First-principles data

neutral aqueous hydrolysis of Y(OH)F(H2O)–OY(OH)2(H2O) (a cluster mimicking Y2O3) at the Y–O bond, hydrolyzed in pure water, 3 more waters included explicitly; ωB97M-V/SMD//B3LYP-D4 (remark: this method missed its lab check; includes the metal's uptake of water; the metal may hold too few waters; forms with a further bridge, which can be much lower, were left out); ΔG‡ (Y–O cleavage, 25 °C, vs. separated reactants) -40.5 kJ/mol; relative free energy of the product complex (PC) at 25 °C, with the sum of the isolated reactants set to zero -52.4 kJ/mol
the aqueous cleavage of the In-O bond of In(OH)2(H2O)-OSn(OH)3 (a cluster model of an oxide of In, Ga, Zn or Sn, such as IGZO or ITO) by OH⁻, 3 further explicit waters, etchant at 1 mol/L, hydrolysis; ωB97M-V/C-PCM//B3LYP-D4 (remark: this method missed its lab check; includes the metal's uptake of water; the metal may hold too few waters; forms with a further bridge, which can be much lower, were left out); Gibbs free energy of the TS relative to separated reactants, In-O cleavage with H transfer, at 25 °C -116.1 kJ/mol
aqueous oxidation of the Si-H bond of Si(SiH3)3-H (a cluster model of silicon) by H2O2 with HF, 3 more explicit waters, c(etchant) = 1 mol/L, etchant preassembled, oxidation in one step; ωB97M-V/C-PCM//B3LYP-D4 (remark: this method missed its lab check); Gibbs free energy of activation relative to the separated reactants at 25 °C (Si–O and H–O forming, Si–H and O–O breaking, 4 H transferred) 152.8 kJ/mol